According to HSE06 hybrid DFT, α-BIBO [C2, no. 5] has a computed direct gap E_g^dir of 5.86 eV. At the HSE06 hybrid DFT level, K3NaW2O8 [P-3m1] shows a computed direct gap E_g^dir of 6.46 eV. According to HSE06 hybrid DFT, ordered Rb0.5Na0.5H [P4/nmm, no. 129] has a computed direct gap E_g^dir of 4.50 eV. According to r2SCAN+U, KNi2CoO6 [C2/m, no. 12] has a computed direct gap E_g^dir of 1.98 eV. According to HSE06 hybrid DFT, mercuric molybdate [I41/a, no. 88] has a computed direct gap E_g^dir of 3.19 eV. At the HSE06+D3 level, indium oxide chloride [Pmmn, no. 59] shows a computed direct gap E_g^dir of 4.38 eV, a calculated density of 4.85 g cm⁻³ and a decomposition energy (negative if stable) of -1 meV/atom. Experimentally, it has a density of 4.64 g/cm³. At the HSE06 hybrid DFT level, LaZnPO [P4/nmm] shows a computed direct gap E_g^dir of 1.43 eV. In the lab, it shows a band gap of 1.5 eV (approximate). According to HSE06 hybrid DFT, Ba2PbO3 [Cm, no. 8] has a computed direct gap E_g^dir of 3.70 eV. At the HSE06 hybrid DFT level, ScGeS3 [R-3] shows a computed direct gap E_g^dir of 2.11 eV. At the HSE06 hybrid DFT level, In2ZrBr6 [I4/m, no. 87] shows a computed direct gap E_g^dir of 3.24 eV. At the HSE06 hybrid DFT level, Bi4MgNb2O12 [Fmm2] shows a computed direct gap E_g^dir of 4.28 eV. At the HSE06 hybrid DFT level, CaCdSn2O6 [Imm2, no. 44] shows a computed direct gap E_g^dir of 3.30 eV, a calculated density of 6.54 g cm⁻³ and a decomposition energy (negative if stable) of 44 meV/atom. At the HSE06 hybrid DFT level, Na3AgSe2 [P-4m2] shows a computed direct gap E_g^dir of 1.94 eV, a calculated density of 3.77 g cm⁻³ and a decomposition energy (negative if stable) of 31 meV/atom. At the r2SCAN meta-GGA level, Li4FeAs2 [Pma2, no. 28] shows a computed direct gap E_g^dir of 1.01 eV. According to HSE06 hybrid DFT, Ag5Cu3S4 [R-3m] has a computed direct gap E_g^dir of 1.30 eV. At the HSE06 hybrid DFT level, Li2TiWO6 [R3, no. 146] shows a computed direct gap E_g^dir of 5.33 eV, a computed E_gap with SO coupling of 5.19 eV, a calculated density of 5.38 g cm⁻³ and a decomposition energy (negative if stable) of 45 meV/atom.